Simulation summary

Formula, Space group, Case, Theory, Remark, Result
cubic ZrCaF6(001) surface, Fm-3m, 8.5 Å film, hybrid DFT (HSE06), -, computed minimum vertical band gap 9.102 eV
In4Se3S, Pm, "sheet, 1 layer", PET-MAD-S 1.6+D3(BJ) (machine-learned potential), -, cleavage energy 0.30 J/m^2
Hf5Ge3, P6_3/mcm, "vanadium substitutional on germanium, 1 in 12", hybrid DFT (HSE06), -, density of states within about 0.4 eV of the Fermi energy 0.414 states/eV per atom
InGaSe2, P3m1, "neutral Se vacancy (site 4 of 4), 32-atom cell, from the pure elements", DFT-LDA, doubtful: it includes the strain energy of another functional's geometry, formation enthalpy 2.91 eV
InNi2U2, P4/mbm, -, DFT (PBEsol), -, ΔHf 0.04 eV/atom
Sc4CSb2, I4/mmm, "neutral scandium vacancy (V_Sc) (14-fold site), 35-atom cell, from the pure elements", DFT (r2SCAN), -, formation enthalpy 1.80 eV
Cr2Ti3Si3, P6_3/mcm, -, DFT (r2SCAN), -, length of lattice vector a 7.210 angstrom; c-axis lattice parameter 4.803 angstrom
CuScCaSe3(001) surface, P2_1/m, 16.9 Å film, hybrid DFT (HSE06), -, CBM depth below vacuum 4.14 eV
aluminate sodalite Al6Sr4O12S, -, "tin substitutional on aluminum (Sn_Al), 1 in 12", hybrid DFT (HSE06), doubtful: it includes the strain energy of another functional's geometry, energy of substitution 6.48 eV
Nb2Sr3O7, I4/mmm, "neutral niobium vacancy (V_Nb), 24-atom cell", DFT-LDA, -, density of states within about 0.4 eV of the Fermi energy 0.423 states/eV per atom
Ni5Ta, Cmmm, -, DFT (PBEsol), -, Debye temperature ΘD from the average sound velocity 439.3 K
Zr2WCrMo2, C2/m, -, PET-OMat-S (machine-learned potential), -, V/N 17.7 Å^3/atom